Task: estimate the r2SCAN+rVV10 result for the etch step (*O)2SiF2 + HCl(g) → (*O)SiClF2 + *OH (HCl breaking the Si-O back bond) on a-SiO2 (4.1 F/nm²) (cleavage of the 1.61 Å bond of the Si initially coordinated by F at 1.56 and 1.58 Å and O at 1.60 and 1.61 Å, cell area 1.45 nm²) (remark: one patch of a glass that a learned potential made; one site of one small amorphous model; the surface is metastable, as it has a lower form).
Answer: zero-point energy correction to the barrier relative to the adsorbed reactant 0.00 eV, ZPE(TS) − ZPE(separated reactants) 0.03 eV, ZPE correction to the reactant adsorption energy 0.03 eV and ΔE_ZPE for forming the product from the separated reactants 0.11 eV

Task: estimate the r2SCAN+rVV10 result for the etch step (*Si)SiI3 + H2O(g) → *SiH + SiI3(OH)(g) (H2O breaking the last Si-Si back bond) on hydrogen-terminated silicon (111) with one Si-H bond per top-layer atom (1.15 nm² supercell).
Answer: zero-point energy correction to the barrier relative to the adsorbed reactant -0.04 eV, ZPE(TS) − ZPE(separated reactants) -0.01 eV, ZPE correction to the reactant adsorption energy 0.03 eV and zero-point contribution to ΔE_rxn from separated reactants to separated products -0.01 eV

Q: What does r2SCAN+rVV10 give for the reaction Cl* + H* → HCl(g) (recombinative desorption) at neighbouring atoms of two dimers in one row (Si-Cl and Si-H) on otherwise clean 1 ML Si/Ge(001)-(2×1) (surface cell area 2.56 nm²) (remark: the saddle may be that of another motion)?
A: The ZPVE correction to the activation barrier is -0.05 eV.

Q: What does r2SCAN+rVV10 give for the reaction GeH4(g) + Cl* → H* + GeH3Cl(g) (exchange with a surface group; the two bonds swap partners) at a surface Ge atom on chlorine-terminated Ge(111) surface (surface cell area 1.25 nm²)?
A: The ZPE correction to the activation barrier, relative to the adsorbed state is -0.02 eV, the ΔZPE of the transition state relative to the separated reactants is 0.01 eV, the zero-point energy correction to the adsorption energy before reaction is 0.02 eV and the zero-point vibrational energy (ZPVE) correction to the reaction energy between separated reactants and separated products is 0.02 eV.

Q: What does r2SCAN+rVV10 give for the ligand transfer F* + TiCl4 → Cl* + TiFCl3, which hands Cl to a top Al atom (originally bonded to 2 O and 2 F) on amorphous Al2O3 (7.2 F nm⁻²) (surface unit cell of 1.11 nm²) (remark: one patch of a glass that a learned potential made; the surface is metastable, as it has a lower form)?
A: The ZPE correction to the activation energy from the adsorbed state is -0.04 eV, the zero-point correction to the apparent activation barrier, measured from the separated reactants is 0.01 eV, the zero-point correction to the adsorption energy before reaction is 0.05 eV and the zero-point vibrational energy correction to the overall reaction energy, separated reactants to separated products is -0.01 eV.

Task: estimate the r2SCAN+rVV10 result for the reaction HfCl4 → HfCl3* + Cl* (dissociative adsorption) on bare Ru(0001) (1.01 nm² cell).
Answer: ZPE correction to the activation barrier, relative to the adsorbed state -0.01 eV, ΔZPE of the transition state relative to the separated reactants 0.01 eV, zero-point energy correction to the adsorption energy before reaction 0.02 eV and difference in zero-point energy between the product and the separated reactants (product minus reactants) 0.02 eV

Task: estimate the r2SCAN+rVV10 result for the reaction CH3* + H* → CH4(g) (recombinative desorption) at an atom of a step's edge and a top atom bonded to it (Si-CH3 and C-H) on otherwise hydrogen-terminated 4H-SiC(000-1) surface with steps one bilayer high (surface cell area 2.62 nm²).
Answer: ZPVE correction to the activation barrier -0.14 eV and change in zero-point energy on reaction to the separated products -0.09 eV

Task: estimate the r2SCAN+rVV10 result for the etch step (*N)ZrF3 + H2O(g) → *NH + ZrF3(OH)(g) (H2O breaking the last Zr-N back bond; once the site has reacted with 2 HF; Zr in place of the reacting Si atom; the site also has a dative bond to *NH2) on β-Si3N4(0001) with 6.0 NH2 and 6.0 NH per nm² (1.50 nm² cell).
Answer: zero-point energy correction to the barrier relative to the adsorbed reactant -0.09 eV, ZPE(TS) − ZPE(separated reactants) 0.02 eV, ZPE correction to the reactant adsorption energy 0.12 eV and zero-point contribution to ΔE_rxn from separated reactants to separated products -0.02 eV